{"compound": "Hf2BeGeTe", "space_group": "P-6m2", "method": "r2SCAN+rVV10, quasi-harmonic to first order", "thermal expansion along c at 300 K by r2SCAN [10⁻⁶/K]": 10.6}
{"compound": "NaBa3Nd3Si6O20", "space_group": "Ama2", "method": "r2SCAN, quasi-harmonic to first order", "thermal expansion along c at 300 K by r2SCAN [10⁻⁶/K]": 12.1}
{"compound": "GeSi2", "space_group": "R-3m, no. 166", "method": "r2SCAN, quasi-harmonic to first order", "thermal expansion along c at 300 K by r2SCAN [10⁻⁶/K]": 4.1}
{"compound": "SrCa3Sn4O12", "space_group": "Pm", "method": "r2SCAN, quasi-harmonic to first order", "thermal expansion along c at 300 K by r2SCAN [10⁻⁶/K]": 1.4}